Calculated properties

Q: What does PBE+D3 give for Mg2Zn5STe6 [R3m] (on the lattice of Cd2Zn5STe6)?
A: The calculated band gap is 0.6 eV.

Task: estimate the HSE06 result for Co₃Sn₂S₂ [R-3m, rhombohedral] (-1% (0001) biaxial strain).
Answer: net moment 0.1 μB/atom
When unstrained Co3Sn2S2 (shandite, R-3m) is measured, the saturation moment per atom is 0.13 μB.

Q: What does PET-MAD-S 1.6 (machine-learned potential) give for ordered Ta₀.₂Nb₀.₈N [Cm, monoclinic]?
A: The volume is 11 Å³/atom.

Q: What does PBEsol give for Ag₃Co₃Sn₂ [Pm, monoclinic]?
A: The net moment is 0.4 μB/atom.